Formula, Case, Theory, Remark, "Log10 of the equilibrium fractional coverage by the intact molecule, ignoring reactions (250 °C)"
amorphous SiO2 with 4.1 OH per nm², "pentakis(dimethylamido)tantalum adsorbed on a full inhibitor layer of acetic acid (bound by AcOH + OH* → C2H3O2* + H2O; 3.4 per nm²), 1.45 nm² cell, gas at 10 Pa", transition-state theory on r²SCAN+rVV10, not checked against measurements; one patch of a glass that a learned potential made; the slab has a lower form; with estimated vibrations, -11.9